DFT results

beta-Mg<sub>2</sub>P<sub>2</sub>O<sub>7</sub>(110) surface, 5.0 Å film
functional: DFT (PBEsol)
⟨d<sub>NN</sub>⟩: 1.626 angstrom
geometric slab thickness excluding atomic radii: 3.958 angstrom
shortest interatomic distance: 1.523 angstrom

gamma-Si<sub>3</sub>N<sub>4</sub> [Fd-3m, no. 227], Al<sub>Si</sub> (4-fold site), 1 in 12
functional: vdW-DF
remark: doubtful: it includes the strain energy of another functional's geometry
ΔE<sub>sub</sub>: 0.7 eV